Simulation summary

According to r2SCAN+rVV10, the ligand transfer F* + HCOOH → HCOO* + HF, which hands HCOO to a top Zr atom (originally bonded to 6 F) on β-ZrF4(-111) (1.80 nm² cell) (remark: the product has a lower form) has a bond distance of the new O–Zr bond in the final state of 1.92 angstrom.